MgHg2Te3 (magnesium mercury telluride) (Imm2, no. 44), at 6 GPa by DFT-PBEsol => computed band gap 0.52 eV